Calculated properties

We ran r2SCAN+rVV10+SOC on Ga2AlBP4 (space group P3m1, #156) (+3% biaxial strain in the (10-10) plane) and found that its mean atomic volume is 19 Å3/atom.